formula & system & theory & remark & result \\
\hline
interstitial H in amorphous In-Sn oxide (In:Sn = 5:1) & charge -1, with H bonded to In at 1.78 Å, In at 2.24 Å, and 2.53 Å from the nearest O & DFT-r2SCAN & a learned potential made the glass; this method's wavenumbers just missed their lab check & highest H vibrational frequency in the harmonic approximation 1622 cm-1; net atomic charge of H from Bader analysis -0.42 e \\
oxidation of the Si–Ge bond in the SiGe cluster model Si(GeH3)(OH)2-GeH3 by H2O2 in aqueous solution & explicit solvation by 2 further H2O, 1 mol/L etchant, a pathway other than the lowest identified, oxidation proceeding in one step & LC-ωPBE-D3(BJ)/SMD//B3LYP-D4 & this method missed its lab check; ωB97M-V's barriers for Ge and SiGe are far above those from measured etch rates & maximum Gibbs energy rise from the reactants or any minimum to a later transition state at 25 °C 129.3 kJ mol⁻¹ \\
adsorbed CH2CHCCH on Rh(100) & - & rev-vdW-DF2 & - & ΔE_ZPE,ads 0 eV; Bader charge on the adsorbate (net) -0.44 e; adsorbate-induced work function change, one adsorbate per 1.16 nm² -0.49 eV; harmonic ν_max of the adsorbate 3009 cm-1 \\
Si & Pd substitutional & DD-RSH-CAM & - & zero-phonon energy for electron capture at a centre of charge +1 0.70 eV \\